[hybrid DFT (HSE06)] C10H14N2O8P2Zn2 (P21/c): calculated bandgap energy = 4.21 eV